First-principles data

When the removal of one surface atom as SiF3(g) on mono-H-terminated Si(100)-(2×1) (one H bonded to each dimer atom) following adsorption of 2.5 HF per nm² (simulation cell with a 1.18 nm² cross-section parallel to the surface) is calculated with r2SCAN+rVV10 (remark: not checked against measurements; a rebuilt layer, which a real surface needn't reach; an upper bound), the E_rem, lowest value among the sites found, any ligands sourced from the surface is 2.80 eV.